Calculated properties

- In2 N1 O1 Sc4 Zr2 (space group I4/mmm): r2SCAN (remark: without LO-TO splitting) ω_max(Γ) 511 cm-1
- Hg2 Li2 P1 Sb1 (space group R3m), at the lattice parameters of Li2Cd2PSb: r2SCAN (remark: without LO-TO splitting) ω_max(Γ) 299 cm-1